DFT results

Q: What does LDA give for a WSe2 stack of 6 layers with layer stacking AbA BcB CaC AbA BcB AbA, sites lettered from the bottom (stacking listed bottom to top, anions in uppercase) (remark: not checked against measurements; the LDA lacks long-range dispersion)?
A: The interlayer binding energy per unit area per interface is 12.45 meV/Å^2.